Calculated properties

When LuTaN2O (Pmc21, no. 26) is calculated with r2SCAN meta-GGA, the atomic volume is 12.4 Å3/atom.